First-principles data

compound	functional	remark	smallest Si-Si interatomic spacing [Å]
Σ9 (114)[1-10] symmetric tilt grain boundary in diamond-cubic Si	r2SCAN	a lower structure may exist; may depend on the cell's size	2.31